compound	symmetry	case	expt.	functional	remark	result
Fe6Co	-	slab model of the (11-20) surface, about 10 Å thick ({321} on the underlying cubic axes), with Ru for the outermost Fe	-	r²SCAN	-	density of states within about 0.2 eV of the Fermi level 0.604 states/eV per atom; spin polarisation near the Fermi level -33.84 %; largest spin moment on one atom 3.071 μB
FrMnSb	P4/nmm	Si substituting for Sb, 1 in 8	-	r²SCAN	-	lattice constant a 4.749 Å; lattice constant c 9.434 Å; mean distance from the doped site to its 4 nearest neighbours 2.553 Å; change in volume per atom -1.211 %
BaSi2-type SrGe2	-	neutral V_Sr defect (11-fold site), 24-atom cell	-	PBEsol	-	calculated gap between filled and empty levels 0.040 eV
beta-Mn-type Mo3Al2C	-	Mg_Mo defect, 1 in 12	-	LDA	-	density of states within about 0.4 eV of the Fermi level 0.558 states/eV per atom
Rh2NiInC	P4/mmm	neutral V_Ni defect, 30-atom cell	-	r2SCAN+rVV10	-	density of states within about 0.4 eV of the Fermi level 0.467 states/eV per atom
Mn3C	Pnma	-	-	MVS	-	density of states within about 0.4 eV of the Fermi level 1.098 states/eV per atom
CaF2	Pnma	Pb substituting for Ca, 1 in 8	-	r²SCAN	-	lattice constant a 5.997 Å; lattice constant b 3.614 Å; lattice constant c 7.079 Å; mean distance from the doped site to its 7 nearest neighbours 2.489 Å; change in volume per atom 3.625 %
VRhAs	Pnma	-	-	HSE12s	-	calculated band gap 0.00 eV
Ag8Sn	I4/mmm	-	-	PBEsol	-	lowest optical phonon at the zone centre (negative if imaginary) 81.26 cm⁻¹
In4Ga4As3Sb5	P1	-	-	r²SCAN	-	lattice constant a 6.200 Å; lattice constant b 8.721 Å; lattice constant c 9.746 Å
RuAl2	Fddd	In_Al defect, 1 in 32	-	r2SCAN+SOC	doubtful: it includes the strain energy of another functional's geometry	substitution energy 1.66 eV
LiCrSe2(11-20) surface	R-3m	7.3 Å film	-	r²SCAN	-	ionization energy 5.00 eV
MgCN2	R-3m	Ta_Mg defect, 1 in 16	-	PBEsol	-	net spin moment of the cell 3.001 μB; largest spin moment on one atom 1.603 μB
La2YScO6	Pm	Sr substituting for La (site 2 of 2), 1 in 8	-	PBEsol	-	net spin moment of the cell 0.957 μB; largest spin moment on one atom 0.089 μB
Ca3TeO6	P21/c	H substituting for O (site 2 of 3), 1 in 24	-	HSE06	-	substitution energy 4.73 eV
Sc2Ta3C4(001) surface	C2/m	6.9 Å film	-	HSE06	-	density of states within about 0.2 eV of the Fermi level 0.480 states/eV per atom
TaWMoSi6	I4mm	neutral Si vacancy (next to 1 Mo, 5 Si and 4 W), 36-atom cell	-	r²SCAN	-	mean outward shift of the defect site's first shell of neighbours -0.017 Å; largest shift of a host atom 0.135 Å
Na2YAgI6	R3	neutral V_Na defect (site 1 of 2), 30-atom cell	-	LDA	doubtful: the moment doesn't fit the electron count, so bands are partly filled on this k-mesh	net spin moment of the cell 0.723 μB; largest spin moment on one atom 0.114 μB
RbIn4I5	I4/m	(110) surface, 7.7 Å film	-	TASK	-	electron affinity 1.72 eV
ZrNbSnS6	P3m1	-	-	rev-vdW-DF2	-	density of states within about 0.4 eV of the Fermi level 0.269 states/eV per atom
AgGaS2	I4/mcm	-	AgGaS2 (chalcopyrite, I-42d): refractive index = 2.4 (mid-infrared)	HSE06	doubtful	refractive index at 589 nm 2.686; extinction coefficient at 589 nm 0.017
Ag3CuAl2(110) surface	P4mm	8.6 Å film	-	PBEsol	-	surface energy 1.11 J/m2
BaZnAlSi2	I-4m2	(100) surface, 8.9 Å film	-	r2SCAN+SOC	-	calculated band gap 0.00 eV
InGa3Se4	-	neutral V_Ga defect (site 1 of 3) in a sheet, 32-atom cell	-	HISS	-	electron affinity 6.23 eV
Ni3Fe5	Cmmm	-	-	PET-OMat-S (machine-learned potential)	-	shear modulus (Hill average) 49.79 GPa; Young's modulus (Hill average) 133.9 GPa; highest zone-centre vibration of the computed cell 296.0 cm⁻¹; Poisson's ratio (Hill average) 0.345; longitudinal speed of sound in a polycrystal 5.028 km/s; transverse speed of sound in a polycrystal 2.448 km/s
CdSn4Te5	I4	(110) surface, 13.9 Å film	-	PBEsol	-	electron affinity 4.12 eV
Sb2AsS2	C2/m	Nb_Sb defect (3-fold site), 1 in 12	-	PBEsol+DMFT	-	largest lasting moment of a d shell in the paramagnet 0.274 μB; largest instantaneous moment of a d shell 1.671 μB
FeRhPd(100) surface	P4/nmm	5.4 Å film	-	r²SCAN	-	density of states within about 0.2 eV of the Fermi level 0.701 states/eV per atom; spin polarisation near the Fermi level -19.90 %; largest spin moment on one atom 3.263 μB
AlAsSe3	C2/m	I substituting for Se (next to 2 Al and 1 As), 1 in 18	-	r2SCAN+D3(BJ)-ATM	-	calculated widest gap near the Fermi level 0.952 eV; calculated gap between filled and empty levels 0.000 eV
Au3AgCu2(101) surface	P4/mmm	10.9 Å film	-	PET-OMat-S (machine-learned potential)	-	surface energy 1.02 J/m2
Ta3VW4(110) surface	P4/mmm	11.2 Å film	-	r²SCAN	-	work function 4.84 eV
ZrRh2Cu	Fm-3m	neutral V_Cu defect, 32-atom cell	-	r²SCAN	-	density of states within about 0.4 eV of the Fermi level 0.641 states/eV per atom